Computed values

MACE-MPA-0+D3(BJ) (machine-learned potential) gives triclinic Bi3SbSi2O10 (space group P1, No. 1) (remark: doubtful: the cell and its end members may not have kept one structure) an energy of mixing from Bi2SiO5 and Sb2SiO5 in the Cmc21 structure of -5.824 meV/atom.

WC gives monoclinic BiSbSiO5 (space group Cm, No. 8) (remark: doubtful: it includes the strain energy of another functional's geometry) an energy of mixing from Bi2SiO5 and Sb2SiO5 in the Cmc21 structure of 2.016 meV/atom.